First-principles data

r2SCAN meta-GGA run on Σ29 (730)[001] symmetric tilt grain boundary in bcc Nb (remark: not checked against measurements) finished: energy per unit area to cleave the defect-free crystal along the boundary planes = 4.81 J/m2
r2SCAN meta-GGA run on Σ9 (771)/(-5-57)[1-10] asymmetric tilt grain boundary in diamond-cubic Ge (remark: not checked against measurements) finished: energy per unit area to cleave the defect-free crystal along the boundary planes = 2.42 J/m2
r2SCAN meta-GGA run on Σ67 (337)[1-10] symmetric tilt grain boundary in rock-salt HfN (remark: not checked against measurements) finished: energy per unit area to cleave the defect-free crystal along the boundary planes = 4.75 J/m2
r2SCAN meta-GGA run on symmetric Σ13 (320) [001] tilt boundary in BCC iron (remark: not checked against measurements) finished: energy per unit area to cleave the defect-free crystal along the boundary planes = 5.11 J/m2
r2SCAN meta-GGA run on the Σ31 (51-60) twin boundary in WC-type TaN (remark: not checked against measurements) finished: energy per unit area to cleave the defect-free crystal along the boundary planes = 6.42 J/m2
r2SCAN meta-GGA run on the Σ55 (9-52)[11-2] symmetric tilt grain boundary in bcc Ta (remark: not checked against measurements) finished: energy per unit area to cleave the defect-free crystal along the boundary planes = 5.67 J/m2
r2SCAN meta-GGA run on Σ99 (557)[1-10] symmetric tilt grain boundary in diamond-cubic Si (remark: not checked against measurements) finished: energy per unit area to cleave the defect-free crystal along the boundary planes = 3.06 J/m2
r2SCAN meta-GGA run on [1-10] symmetric tilt boundary Σ17(223) in Ag (fcc) (remark: not checked against measurements) finished: energy per unit area to cleave the defect-free crystal along the boundary planes = 2.01 J/m2
r2SCAN meta-GGA run on (213) twin grain boundary of β-Sn (remark: not checked against measurements) finished: energy per unit area to cleave the defect-free crystal along the boundary planes = 0.89 J/m2
r2SCAN meta-GGA run on Σ7 (41-50)[0001] symmetric tilt grain boundary in hcp Hf (remark: not checked against measurements) finished: energy per unit area to cleave the defect-free crystal along the boundary planes = 4.27 J/m2
r2SCAN meta-GGA run on Σ43 (335)[1-10] symmetric tilt grain boundary in fcc Au (remark: not checked against measurements) finished: energy per unit area to cleave the defect-free crystal along the boundary planes = 1.93 J/m2
r2SCAN meta-GGA run on Σ9 (111)/(-1-15)[1-10] asymmetric tilt grain boundary in rock-salt TiN (remark: not checked against measurements) finished: energy per unit area to cleave the defect-free crystal along the boundary planes = 5.78 J/m2